Y₄CS in P2/m, No. 10 was studied in r²SCAN, where its intraband plasma frequency equals 1.32 eV, its root-mean-square Fermi velocity equals 2.08 ×10⁵ m/s, its resistivity–mean free path product (ρλ) equals 62.1 ×10⁻¹⁶ Ω m², its lowest free-carrier plasma energy equals 0.85 eV, its largest principal value of ω_p equals 1.52 eV and its product of resistivity and electron mean free path along the most favourable axis equals 48.0 ×10⁻¹⁶ Ω m². Within r²SCAN, ZnAuNi in Cm, No. 8 is found to have an intraband plasma frequency of 5.04 eV, a root-mean-square Fermi velocity of 5.90 ×10⁵ m/s, a resistivity–mean free path product (ρλ) of 11.9 ×10⁻¹⁶ Ω m², a lowest free-carrier plasma energy of 3.68 eV, a largest principal value of ω_p of 6.12 eV and a product of resistivity and electron mean free path along the most favourable axis of 8.19 ×10⁻¹⁶ Ω m². Within r²SCAN, Sr8Ca in I4/mmm is found to have an intraband plasma frequency of 3.08 eV, a root-mean-square Fermi velocity of 5.46 ×10⁵ m/s, a resistivity–mean free path product (ρλ) of 29.4 ×10⁻¹⁶ Ω m², a lowest free-carrier plasma energy of 3.05 eV, a largest principal value of ω_p of 3.12 eV and a product of resistivity and electron mean free path along the most favourable axis of 28.5 ×10⁻¹⁶ Ω m². Mn₄Sc₂Si₅ in Ibam, No. 72 was studied in r²SCAN, where its intraband plasma frequency equals 1.01 eV, its root-mean-square Fermi velocity equals 1.39 ×10⁵ m/s, its resistivity–mean free path product (ρλ) equals 72.7 ×10⁻¹⁶ Ω m², its lowest free-carrier plasma energy equals 0.75 eV, its largest principal value of ω_p equals 1.21 eV and its product of resistivity and electron mean free path along the most favourable axis equals 53.2 ×10⁻¹⁶ Ω m². Within r²SCAN, Pr2Cr3Co14 in R-3m is found to have an intraband plasma frequency of 1.91 eV, a root-mean-square Fermi velocity of 1.32 ×10⁵ m/s, a resistivity–mean free path product (ρλ) of 22.1 ×10⁻¹⁶ Ω m², a lowest free-carrier plasma energy of 1.87 eV, a largest principal value of ω_p of 1.99 eV and a product of resistivity and electron mean free path along the most favourable axis of 20.0 ×10⁻¹⁶ Ω m². Cu₆La₅ in Cmmm, No. 65 was studied in r²SCAN, where its intraband plasma frequency equals 2.86 eV, its root-mean-square Fermi velocity equals 3.19 ×10⁵ m/s, its resistivity–mean free path product (ρλ) equals 20.9 ×10⁻¹⁶ Ω m², its lowest free-carrier plasma energy equals 2.24 eV, its largest principal value of ω_p equals 3.31 eV and its product of resistivity and electron mean free path along the most favourable axis equals 16.8 ×10⁻¹⁶ Ω m². Within r²SCAN, InAgY₂ in P4/mmm, No. 123 is found to have an intraband plasma frequency of 3.74 eV, a root-mean-square Fermi velocity of 4.55 ×10⁵ m/s, a resistivity–mean free path product (ρλ) of 17.3 ×10⁻¹⁶ Ω m², a lowest free-carrier plasma energy of 3.65 eV, a largest principal value of ω_p of 3.78 eV and a product of resistivity and electron mean free path along the most favourable axis of 17.1 ×10⁻¹⁶ Ω m². Zn₃Ag₂Hf in P4/mmm, No. 123 was studied in r²SCAN, where its intraband plasma frequency equals 5.64 eV, its root-mean-square Fermi velocity equals 7.40 ×10⁵ m/s, its resistivity–mean free path product (ρλ) equals 12.1 ×10⁻¹⁶ Ω m², its lowest free-carrier plasma energy equals 4.27 eV, its largest principal value of ω_p equals 6.21 eV and its product of resistivity and electron mean free path along the most favourable axis equals 9.73 ×10⁻¹⁶ Ω m². AgCoCaGe in P4/nmm, No. 129 was studied in r²SCAN, where its intraband plasma frequency equals 4.13 eV, its root-mean-square Fermi velocity equals 5.00 ×10⁵ m/s, its resistivity–mean free path product (ρλ) equals 15.8 ×10⁻¹⁶ Ω m², its lowest free-carrier plasma energy equals 3.39 eV, its largest principal value of ω_p equals 4.46 eV and its product of resistivity and electron mean free path along the most favourable axis equals 14.0 ×10⁻¹⁶ Ω m². Within r²SCAN, RuFe₃V₄ in P4/mmm, No. 123 is found to have an intraband plasma frequency of 4.09 eV, a root-mean-square Fermi velocity of 3.03 ×10⁵ m/s, a resistivity–mean free path product (ρλ) of 9.46 ×10⁻¹⁶ Ω m², a lowest free-carrier plasma energy of 4.02 eV, a largest principal value of ω_p of 4.23 eV and a product of resistivity and electron mean free path along the most favourable axis of 8.86 ×10⁻¹⁶ Ω m². Gd2Co7-type Co₇La₂ was studied in r²SCAN, where its intraband plasma frequency equals 2.30 eV, its root-mean-square Fermi velocity equals 1.87 ×10⁵ m/s, its resistivity–mean free path product (ρλ) equals 22.0 ×10⁻¹⁶ Ω m², its lowest free-carrier plasma energy equals 1.65 eV, its largest principal value of ω_p equals 2.56 eV and its product of resistivity and electron mean free path along the most favourable axis equals 17.7 ×10⁻¹⁶ Ω m². Within r²SCAN, Co₉Zr₂La in R-3m, No. 166 is found to have an intraband plasma frequency of 2.53 eV, a root-mean-square Fermi velocity of 1.97 ×10⁵ m/s, a resistivity–mean free path product (ρλ) of 18.4 ×10⁻¹⁶ Ω m², a lowest free-carrier plasma energy of 2.44 eV, a largest principal value of ω_p of 2.70 eV and a product of resistivity and electron mean free path along the most favourable axis of 17.4 ×10⁻¹⁶ Ω m².